DFT results

ordered Ge₁.₅Si₁.₅N₄ (space group Imm2) (+0.75% [100] uniaxial strain) was studied in GGA-PBE, where its orientationally averaged effective hole mass (harmonic average) equals 0.765 m0, its elastic strain energy equals 0.826 meV/atom and its uniaxial tensile stress (negative in compression) equals 3.691 GPa. Within GGA-PBEsol, ordered Sn₂.₅Ge₀.₅C₂ (space group R3m) (pressure: 5 GPa) is found to have an a-axis lattice constant of 3.571 Å, a cell length c of 46.55 Å, a crystallographic density Dx of 6.923 g/cc, a ⟨dNN⟩ of 2.202 Å, a minimum first-shell distance around Sn of 2.155 Å and a longest Sn–X distance (X = first-shell neighbor) of 2.177 Å. Within HSE06@PBE, barium stannate (space group Imma) (+1.6% [001] uniaxial strain) is found to have a computed direct gap Eg,dir of 2.405 eV. As measured, unstrained BaSnO3 (cubic perovskite, Pm-3m) has a smallest direct gap of 3.5 eV (approximate). NiCo₅Pd₂ (space group P3m1) was studied in LDA, where its crystallographic density Dx equals 10.46 g/cc, its ⟨dNN⟩ equals 2.426 Å, its a-axis lattice constant equals 2.532 Å, its cell length c equals 16.18 Å and its mean Ni-site bond distance (CN = 12) equals 2.515 Å.